Ba3CaRuO6 in R-3c was studied in r²SCAN, where its energy above the ground-state hull equals 0.0 meV/atom, its energy of cohesion equals 5.45 eV atom⁻¹ and its density equals 6.05 g cm⁻³.